Crystal, Symmetry, System, Theory, Remark, Result
Nb-Mo-Pt compound Nb5MoPt2, P-4m2, -, SevenNet-0 (machine-learned potential), -, V/N 17.3 Å^3/atom
cobalt ruthenium phosphide CoRuP2, P21/m, "(001) surface plane, slab thickness = 5.8 Å", PBEsol, doubtful, density of states within about 0.2 eV of the Fermi energy 0.753 states/eV per atom
Mg3Zn18S9P2Te10, P1, mid pair, r²SCAN+D3(BJ)+SOC, doubtful: it includes the strain energy of another functional's geometry, E(pair) − E(isolated defects) 0.093 eV
Sc-Co-Pd compound Sc3Co2Pd, P4/mmm, "(110) surface plane, slab thickness = 8.9 Å", PBEsol, -, E_surf 1.67 J/m2
In3AlN3P, Cm, -, PBEsol, -, V/N 16.1 Å^3/atom
Cu2ZnSiS3Se(010) slab, Cm, slab thickness = 14.8 Å, r2SCAN, -, E_surf 0.60 J/m2
Hf-Pd-Sn compound Hf2Pd9Sn, P4/mmm, "neutral Hf on the Pd site (Hf_{Pd}) (site 4 of 4), supercell size: 24 atoms, reference: pure elements", r2SCAN, -, formation energy E_f 1.14 eV
InGa4As2Sb3(11-20) slab, R3m, slab thickness = 4.3 Å, LDA, -, ionization energy 5.11 eV
Ta4WC5, I4/mmm, "(110) surface, 8.8 Å film", HSE06, doubtful: it includes the strain energy of another functional's geometry, E_surf 1.59 J/m2
A15 Ta3Au, -, "Ru at the Au position (Ru_{Au}), 1 of 8 replaced", PBEsol, -, density of states within about 0.4 eV of the Fermi energy 1.017 states/eV per atom
Sr-Mg-Ga compound SrMg6Ga2, P4/mmm, "neutral Sr vacancy (V_{Sr}), supercell size: 36 atoms, reference: pure elements", BEEF-vdW, doubtful: it includes the strain energy of another functional's geometry, formation energy E_f 2.87 eV
cesium yttrium indium chloride CsYIn2Cl6, R3, "neutral Y on the In site (Y_{In}) (site 2 of 2), supercell size: 30 atoms, reference: pure elements", r2SCAN, -, formation energy E_f -0.31 eV